Computed values

Task: estimate the PBE result for orthorhombic HfWO<sub>5</sub> [Pmn2<sub>1</sub>, orthorhombic] (-1.5% strain applied along the [001] axis).
Answer: V/N 14.4 A^3/atom